We ran r²SCAN+rVV10 on Rb2UO2Cl4·2H2O [P-1] and found that its bulk elastic modulus is 18 GPa.